Computed values

According to transition-state theory on r2SCAN+rVV10, the reaction Si-O + H2O → Si-OH + H-O of one molecule with one Si-O bond in SiO2 (amorphous, low density) (one representative site, d(Si–O) = 1.63 Å, ∠Si–O–Si = 127°, attacked Si bound to 4 O, leaving O to 2 Si) (remark: not checked against measurements; the glass is a bond-switching model; no tunnelling or back reaction) has a log10 of the prefactor in s⁻¹ (including the zero-point term, 25 °C) of 11.4, a log10 of the rate constant in s⁻¹ (once the molecule is beside the bond, 400 °C) of -3.2, a log10 of the rate per bond in s⁻¹ (in equilibrium with the gas at 1 bar, 400 °C) of -5.6, a log10 of the prefactor in s⁻¹ (including the zero-point term, 400 °C) of 10.7, a log10 of the rate constant in s⁻¹ (once the molecule is beside the bond, 900 °C) of 2.5 and a log10 of the rate per bond in s⁻¹ (in equilibrium with the gas at 1 bar, 900 °C) of -1.0.
At the RPBE ΔSCF on r2SCAN+rVV10 geometries level, a C atom (bonded to O and 2 C, and to W of the surface) of intact adsorbed acetone on pristine tungsten (110) substrate (adsorption density 0.88 nm⁻²) (remark: not checked against measurements) shows a core-level C 1s binding-energy shift (relative to C bonded to O and 2 C in gaseous acetone, after adding the adsorbate-free surface's work function) of -3.70 eV.
At the optB88-vdW//rev-vdW-DF2 level, c-C(CHC)CHCHCHCH/Co(0001) (remark: the same calculation in rev-vdW-DF2 missed its lab check) shows a formation energy (against CH4(g) and H2(g)) of 7.05 eV.
At the r2SCAN on r2SCAN+rVV10 geometries level, a surface O atom (bonded to 5 Al; 2.1 Å below the adsorbate-free surface's top heavy atom) beside reacted SiH2Cl2 (split into SiH2 (on O) and 2 × Cl (on Al)) on bare α-Al2O3(0001) (coverage 0.73 per nm²) (remark: other products may be lower) shows a Bader charge of O (ground state) of -1.70 e and a Bader charge of O (with the core hole, counting its charge) of -0.99 e.